Computed values

compound  symmetry  functional  depth of the self-trapped hole's level [eV]  hole self-trapping energy [eV]
ScOBr  Pmmn  r²SCAN+rVV10  1.64  0.522